r2SCAN+rVV10 gives Er on Ge's site in cristobalite-like GeSe2 (I-42d) a minimum Er–Se interatomic distance in charge state +1 of 2.68 Å, a displacement of Er from the lattice site in charge state +1 of 1.92 Å, a minimum Er–Se interatomic distance in charge state -1 of 2.68 Å and a displacement of Er from the lattice site in charge state -1 of 0.02 Å.